compound; space group; method; result
MnAg2KCl8; P-1, no. 2; HSE06; computed energy band gap 1.2 eV
CrPt12In3; P4/mmm; r2SCAN; Cr-projected spin moment magnitude from a calculation with spin-orbit coupling 2.98 μB
Mo5VB4; P4/m, no. 83; r2SCAN; "V 3d electron count per atom (filled states) 3.8; band center ε_3d − EF of occupied V states -2.44 eV; Mo 4d electron count per atom (filled states) 5.1; band center ε_4d − EF of occupied Mo states -3.65 eV; B 2p electron count per atom (filled states) 2.5; band center ε_2p − EF of occupied B states -4.66 eV"
Al2PdTi3C; Fd-3m, no. 227; r2SCAN; N(EF) 0.91 per eV per atom